HSE06+D3 gives an atomically thin sheet of HfSeH<sub>2</sub> (R-3m) (number of layers: 2) a CBM effective mass of 0.63 m_e.
hybrid DFT (HSE06) gives the (11-20) facet of Al<sub>2</sub>MoNb<sub>3</sub>C<sub>2</sub> (P3m1) (4.6 Å thick film) a work function φ of 3.64 eV.
DFT (r2SCAN) gives a Tl<sub>In</sub> center in ordered In<sub>0.25</sub>Ga<sub>0.25</sub>Al<sub>0.5</sub>Sb (I-4) (1 out of 5) a unit-cell edge length a of 6.259 Å, a c of 12.53 Å, an average distance from the dopant site to its 4 nearest neighbors of 2.857 Å and a per-atom volume change ΔV/V<sub>0</sub> of 0.253 %.
BEEF-vdW predicts that the (100) facet of Ni<sub>2</sub>PtFe (I4/mmm) (5.5 Å thick film) has an electronic density of states near the Fermi level (within about 0.2 eV) of 1.109 states/eV per atom, a spin polarisation near the Fermi level of -67.16 % and a maximum local spin moment of 3.094 μB.
HSEsol predicts that the (010) facet of NbHf<sub>2</sub>VC<sub>4</sub> (C2/m) (4.7 Å thick film) has a work function φ of 3.92 eV.
DFT-PBEsol predicts that boron incorporated on the zinc sublattice (site 2 of 4) in Zn4HgTe5 (No. 8) (1/12 substitution) (remark: doubtful) has a cell spin magnetic moment of 0.497 μB and a maximum local spin moment of 0.037 μB.
PET-MAD-S 1.6 (machine-learned potential) gives Ni<sub>3</sub>Fr<sub>2</sub>Te<sub>4</sub> (Fmmm) a bulk modulus B<sub>0</sub> of 17 GPa.
DFT (LDA) gives Zn<sub>5</sub>CdS<sub>2</sub>Se<sub>4</sub> (P1) a computed max. energy gap near E<sub>F</sub> of 1.031 eV and a computed E<sub>LUMO</sub> − E<sub>HOMO</sub> of 1.031 eV.
hybrid DFT (HSE06) predicts that MoCr4Pt (F-43m) has an electronic density of states near the Fermi level (within about 0.4 eV) of 0.749 states/eV per atom.
DFT-PBEsol gives the (001) facet of NbTi<sub>2</sub>Ge<sub>6</sub> (C222) (13.5 Å thick film) an electronic density of states near the Fermi level (within about 0.2 eV) of 0.705 states/eV per atom.
DFT (r2SCAN) gives a Hf<sub>Sc</sub> center in ZnNiRuSc (F-43m) (1 out of 8) a unit-cell edge length a of 6.094 Å, an average distance from the dopant site to its 8 nearest neighbors of 2.637 Å and a per-atom volume change ΔV/V<sub>0</sub> of 0.275 %.
PET-OMat-S (machine-learned potential) predicts that Mg3CdGe2 (Pn-3m) has a ΔH<sub>f</sub> of -0.18 eV per atom.